[DD-r²SCAN + one-dimensional multiphonon theory with HSE06 coupling] monoclinic hafnium oxide, F-vacancy pair (F_{O}–v_{O}), at O sites with 4 Hf neighbors (average 2.20 Å) and 3 Hf neighbors (average 2.08 Å), spin moment 0 μB in the -1 charge state and 1 μB in the -2 charge state (remark: a lower electronic state was found; from an extrapolated curve; such values missed their lab check badly, and real capture can be far faster): electron capture cross-section σ_n at 300 K via direct multiphonon emission, defect charge q = -1 before capture = 4.8e-16 cm²